DFT results

| formula | space group | case | method | result |
|---|---|---|---|---|
| HfTaIn4 | P4/mmm | under biaxial strain of +2% in the (001) plane | r²SCAN-L | atomic volume 23.3 Å3/atom |
| Mg2Cd2Zn2Te5S | C2 | - | SevenNet-0 (machine-learned potential) | atomic volume 31.4 Å3/atom |
| Pb2Zn2SSe3 | R3m | - | GW (G₀W₀@r²SCAN) | calculated minimum direct band gap 1.669 eV |
| Ca2Zn3 | P-3m1 | - | PBEsol | K0 32 GPa |
| Fe3GaSi2 | P6/mmm | under biaxial strain of -1.6% in the (0001) plane | PBEsol | atomic volume 12.7 Å3/atom |
| SrZnAs | C2/m | - | HSE06 | average nearest-neighbor distance at the 3-coordinate As site 2.664 angstrom |
| Sn2HgO2Cl2 | C2/m | - | vdW-DF3-opt1 | calculated minimum direct band gap 2.014 eV |
| Pb3ZnS4 | P4/mmm | - | r²SCAN+SOC | heat of formation -0.51 eV/atom |
| InGa3Al3P7 | R3m | - | HSEsol | calculated minimum direct band gap 1.990 eV |
| In5NP3As | Imm2 | uniaxially strained by -3% along [100], zero transverse strain | PBEsol | wavenumber of the lowest-lying optical phonon at the Brillouin zone centre (negative if imaginary) 39.17 cm^-1 |
| Mn6InGaC2 | Fm-3m | +2% uniaxial strain along [001], other dimensions held | AM05 | net magnetization 1.64 μ_B/atom |
| MgZnO2 | R3m | +1.2% biaxial strain in the (10-10) plane | LDA | atomic volume 11.7 Å3/atom |